First-principles data

DFT-r2SCAN gives Nb substituting for V in Ta2V3Co (R-3m) (1 in 12) an energy of substitution of 0.71 eV. PET-MAD-S 1.6 (machine-learned potential) predicts that the (001) surface of NbV6Mo2 (C2/m) (8.7 Å film) has a specific surface energy of 3.02 J/m2. DFT-HSE06 predicts that the (100) face of Pt2AgGa2 (P4/mbm) (thickness t = 11.1 Å) (remark: doubtful: it includes the strain energy of another functional's geometry) has a specific surface energy of 1.59 J/m2. DFT-HSE06 gives the (001) face of TiGe (Cmcm) (thickness t = 12.8 Å) (remark: doubtful: it includes the strain energy of another functional's geometry) a specific surface energy of 1.52 J/m2.